DFT results

LDA predicts that FePbO3 (R-3, no. 148) has a net magnetic moment of 0.40 μB/atom.
BLYP predicts that copper molybdate-III(010) (P-1, no. 2) (slab thickness = 14.5 Å) (remark: not the ground state) has a net magnetic moment of 0.11 μB/atom.
BEEF-vdW predicts that the (100) surface of Fe2Ir (C2/m) (12.5 Å film) has a net magnetic moment of 2.06 μB/atom.
r2SCAN predicts that U2Pt2In(100) (P42/mnm, no. 136) (slab thickness = 11.1 Å) (remark: doubtful: the cells may differ in a second way, such as a distortion that only some of them made, so their differences needn't come from the stated change) has a net magnetic moment of 0.93 μB/atom.
LDA predicts that an isolated sheet of Ag2MoBr6 (R-3, no. 148) (layer count 1) has a net magnetic moment of 0.22 μB/atom.
HSE06 gives a (0001) film of MnAu3 (about 9 Å thick, with Pt for the outermost Au) a net magnetic moment of 1.20 μB/atom.
r2SCAN predicts that ErCuGe (P63mc, no. 186) has a net magnetic moment of 0.97 μB/atom.
HSE06 predicts that FrVTe2(100) (C2/c, no. 15) (slab thickness = 11.3 Å) has a net magnetic moment of 0.50 μB/atom.
GAM gives UAu2(10-10) (P6/mmm, no. 191) (slab thickness = 4.1 Å) (remark: not the ground state) a net magnetic moment of 1.38 μB/atom.
r2SCAN gives Zr3Co3ZnHg2 (Amm2) a net magnetic moment of 0.27 μB/atom.
PBEsol gives InMnF3(100) (C2/m, no. 12) (slab thickness = 10.8 Å) (remark: not the ground state) a net magnetic moment of 1.00 μB/atom.
LDA predicts that ZrTiSn (I4/mmm, no. 139) has a net magnetic moment of 0.00 μB/atom.